Simulation summary

the study of a defect (r2SCAN+rVV10, against HSE06's band edges) run on Cd4BeTe5 in I-4, tetragonal, Ag substitutional on Cd (Ag_Cd) finished: E_f(defect) at E_F = (E_V + E_C)/2 for the most favorable chemical potentials = 0.06 eV, mid-gap defect formation energy minimised over sites and allowed chemical potentials = 0.06 eV
the study of a defect (r2SCAN+rVV10, against HSE06's band edges) run on nitrous oxide in Pnma, orthorhombic, H at an interstitial site (H_i) finished: E_f(defect) at E_F = (E_V + E_C)/2 for the most favorable chemical potentials = 2.30 eV
the study of a defect (r2SCAN, against HSE06's band edges) run on Y4C7 in P2_1/c, monoclinic, Li at an interstitial site (Li_i) finished: E_f(defect) at E_F = (E_V + E_C)/2 for the most favorable chemical potentials = 0.21 eV, interstitial E_f at E_F = E_g/2 (elemental chemical potential) = 0.21 eV
the study of a defect (r2SCAN+rVV10, against HSE06's band edges) run on CuGa3As2Te2 in P-4m2, tetragonal, Ag at an interstitial site (Ag_i) finished: E_f(defect) at E_F = (E_V + E_C)/2 for the most favorable chemical potentials = 1.40 eV, interstitial E_f at E_F = E_g/2 (elemental chemical potential) = 1.40 eV
the study of a defect (r2SCAN, against HSE06's band edges) run on SrNb8O14 in Pbam, orthorhombic, Na at an interstitial site (Na_i) finished: E_f(defect) at E_F = (E_V + E_C)/2 for the most favorable chemical potentials = 1.12 eV, interstitial E_f at E_F = E_g/2 (elemental chemical potential) = -0.10 eV
the study of a defect (r2SCAN+rVV10, against HSE06's band edges) run on Hg2CdTe2S in Cmc2_1, orthorhombic, native Cd interstitial (Cd_i) finished: E_f(defect) at E_F = (E_V + E_C)/2 for the most favorable chemical potentials = 0.71 eV, interstitial E_f at E_F = E_g/2 (elemental chemical potential) = 0.00 eV
the study of a defect (r2SCAN, against HSE06's band edges) run on Bi3InO6 in R-3, rhombohedral, Zn at an interstitial site (Zn_i) finished: E_f(defect) at E_F = (E_V + E_C)/2 for the most favorable chemical potentials = 1.50 eV, interstitial E_f at E_F = E_g/2 (elemental chemical potential) = 0.37 eV
the study of a defect (r2SCAN+rVV10, against HSE06's band edges) run on alpha-tetraarsenic tetrasulfide, Pb substitutional on As (Pb_As) finished: E_f(defect) at E_F = (E_V + E_C)/2 for the most favorable chemical potentials = 1.18 eV
the study of a defect (r2SCAN+rVV10, against HSE06's band edges) run on Zn3TeSe2 in Cc, monoclinic, P substitutional on Se (P_Se) finished: E_f(defect) at E_F = (E_V + E_C)/2 for the most favorable chemical potentials = 0.10 eV, mid-gap defect formation energy minimised over sites and allowed chemical potentials = 0.10 eV
the study of a defect (r2SCAN+rVV10, against HSE06's band edges) run on ordered CdTe0.75Se0.25 in Pmm2, orthorhombic, Ag substitutional on Cd (Ag_Cd) finished: E_f(defect) at E_F = (E_V + E_C)/2 for the most favorable chemical potentials = 0.45 eV
the study of a defect (r2SCAN, against HSE06's band edges) run on BaCa6O(PO4)4 in R-3m, interstitial Mg finished: E_f(defect) at E_F = (E_V + E_C)/2 for the most favorable chemical potentials = 2.43 eV, interstitial E_f at E_F = E_g/2 (elemental chemical potential) = 0.69 eV
the study of a defect (r2SCAN, against HSE06's band edges) run on marcasite FeTe2 in Pnnm, Cu on Fe's site finished: E_f(defect) at E_F = (E_V + E_C)/2 for the most favorable chemical potentials = 0.84 eV
the study of a defect (r2SCAN, against HSE06's band edges, with one trapped carrier's self-interaction removed) run on calcium zinc oxysulfide in P6_3mc, hexagonal, K substitutional on Ca (K_Ca) finished: E_f(defect) at E_F = (E_V + E_C)/2 for the most favorable chemical potentials = 0.95 eV
the study of a defect (r2SCAN, against HSE06's band edges) run on Ca4GeN4 in P2_1/c, monoclinic, P at an interstitial site (P_i) finished: E_f(defect) at E_F = (E_V + E_C)/2 for the most favorable chemical potentials = 3.38 eV, interstitial E_f at E_F = E_g/2 (elemental chemical potential) = 0.71 eV
the study of a defect (r2SCAN, against HSE06's band edges) run on bismuth scandate in C2/c, monoclinic, Mg at an interstitial site (Mg_i) finished: E_f(defect) at E_F = (E_V + E_C)/2 for the most favorable chemical potentials = 2.38 eV, interstitial E_f at E_F = E_g/2 (elemental chemical potential) = -1.43 eV
the study of a defect (r2SCAN, against HSE06's band edges) run on ordered Ga0.5Al1.5O3 in R-3, rhombohedral, As at an interstitial site (As_i) finished: E_f(defect) at E_F = (E_V + E_C)/2 for the most favorable chemical potentials = 7.87 eV, interstitial E_f at E_F = E_g/2 (elemental chemical potential) = 7.87 eV
the study of a defect (r2SCAN, against HSE06's band edges) run on Ti2SnO6 in P-31m, trigonal, Bi substitutional on Ti (Bi_Ti) finished: E_f(defect) at E_F = (E_V + E_C)/2 for the most favorable chemical potentials = 1.86 eV
the study of a defect (r2SCAN, against HSE06's band edges, with one trapped carrier's self-interaction removed) run on Sr2Al2O5 in Ima2, orthorhombic, Hg substitutional on Al (Hg_Al) finished: E_f(defect) at E_F = (E_V + E_C)/2 for the most favorable chemical potentials = 0.15 eV
the study of a defect (r2SCAN+rVV10, against HSE06's band edges, with one trapped carrier's self-interaction removed) run on SiSeS in P2_1/c, monoclinic, Li at an interstitial site (Li_i) finished: E_f(defect) at E_F = (E_V + E_C)/2 for the most favorable chemical potentials = 0.53 eV, interstitial E_f at E_F = E_g/2 (elemental chemical potential) = -1.39 eV
the study of a defect (r2SCAN, against HSE06's band edges) run on niningerite (magnesium sulfide), Cu substitutional on Mg (Cu_Mg) finished: E_f(defect) at E_F = (E_V + E_C)/2 for the most favorable chemical potentials = 0.67 eV
the study of a defect (r2SCAN, against HSE06's band edges) run on Ti2ON2 in P1, triclinic, Bi substitutional on Ti (Bi_Ti) finished: E_f(defect) at E_F = (E_V + E_C)/2 for the most favorable chemical potentials = 4.07 eV
the study of a defect (r2SCAN+rVV10, against HSE06's band edges) run on normal spinel magnesium indium sulfide, H at an interstitial site (H_i) finished: E_f(defect) at E_F = (E_V + E_C)/2 for the most favorable chemical potentials = 1.12 eV
the study of a defect (r2SCAN, against HSE06's band edges) run on cubic perovskite barium zirconate, Cl at an interstitial site (Cl_i) finished: E_f(defect) at E_F = (E_V + E_C)/2 for the most favorable chemical potentials = 5.19 eV
the study of a defect (r2SCAN, against HSE06's band edges) run on ZnSnAsP in I212121, interstitial C finished: E_f(defect) at E_F = (E_V + E_C)/2 for the most favorable chemical potentials = 4.38 eV, interstitial E_f at E_F = E_g/2 (elemental chemical potential) = 4.38 eV